{"formula": "Ni2B", "sg": "P-1", "xc": "r2SCAN meta-GGA", "ΔEf [eV/atom]": -0.20, "measured": "Ni2B (tetragonal, I4/mcm): formation enthalpy -63.8 kJ/mol (298 K)"}
{"formula": "Cu4Mg2Zn3", "sg": "C2/m, no. 12", "xc": "r2SCAN meta-GGA", "ΔEf [eV/atom]": -0.07}
{"formula": "AgLa3Pt", "sg": "C2/m, no. 12", "xc": "r2SCAN meta-GGA", "ΔEf [eV/atom]": -0.60}
{"formula": "RhTh2Br2", "sg": "R-3m", "xc": "r2SCAN+rVV10", "ΔEf [eV/atom]": -1.41}
{"formula": "YSc2Ga9", "sg": "P4/mmm", "xc": "r2SCAN meta-GGA", "ΔEf [eV/atom]": -0.52}
{"formula": "Au2Ga2S3Se", "sg": "C2, no. 5", "xc": "r2SCAN meta-GGA", "ΔEf [eV/atom]": -0.44}
{"formula": "Pt2TiAl", "sg": "Pmmm", "xc": "r2SCAN meta-GGA", "ΔEf [eV/atom]": -1.04}
{"formula": "BiOTeSe2", "sg": "P4/nmm", "xc": "r2SCAN meta-GGA", "ΔEf [eV/atom]": -0.51}
{"formula": "AuMg5Rh", "sg": "P4/mmm, no. 123", "xc": "r2SCAN meta-GGA", "ΔEf [eV/atom]": -0.36}
{"formula": "PdSi2", "sg": "Cmce, no. 64", "xc": "r2SCAN meta-GGA", "ΔEf [eV/atom]": -0.12}
{"formula": "Ge4NbNi15", "sg": "P4/mmm, no. 123", "xc": "r2SCAN meta-GGA", "ΔEf [eV/atom]": -0.25}
{"formula": "Cl8Co2KPd", "sg": "P-1, no. 2", "xc": "r2SCAN+U+rVV10", "ΔEf [eV/atom]": -1.03}
{"formula": "Br4Cs2I2Nb", "sg": "I4/mmm, no. 139", "xc": "r2SCAN+rVV10", "ΔEf [eV/atom]": -1.45}
{"formula": "Cl6Cs3I2U", "sg": "C2/m, no. 12", "xc": "r2SCAN+U", "ΔEf [eV/atom]": -1.92}
{"formula": "K2LiTe4U", "sg": "P2/m, no. 10", "xc": "r2SCAN+rVV10", "ΔEf [eV/atom]": -1.07}
{"formula": "La5Mg2Ru3", "sg": "I213", "xc": "r2SCAN meta-GGA", "ΔEf [eV/atom]": -0.28}
{"formula": "C22H18Cl2N2Pd", "sg": "P-1, no. 2", "xc": "r2SCAN+rVV10", "ΔEf [eV/atom]": -0.06}
{"formula": "In3Pd12Y", "sg": "P4/mmm, no. 123", "xc": "r2SCAN meta-GGA", "ΔEf [eV/atom]": -0.57}
{"formula": "Mg4NiGa", "sg": "I4/mcm", "xc": "r2SCAN meta-GGA", "ΔEf [eV/atom]": -0.10}
{"formula": "InLa6Zn2", "sg": "Immm, no. 71", "xc": "r2SCAN meta-GGA", "ΔEf [eV/atom]": -0.27}
{"formula": "H4I5U", "sg": "I4, no. 79", "xc": "r2SCAN+rVV10", "ΔEf [eV/atom]": -0.47}
{"formula": "C15H15N3O3S", "sg": "P-1, no. 2", "xc": "r2SCAN+rVV10", "ΔEf [eV/atom]": -0.17}
{"formula": "Ca2InSi", "sg": "P2_1/m, no. 11", "xc": "r2SCAN meta-GGA", "ΔEf [eV/atom]": -0.54}
{"formula": "Ca(VO)2(PO4)2·4H2O", "sg": "P1, no. 1", "xc": "r2SCAN+U", "ΔEf [eV/atom]": -2.01}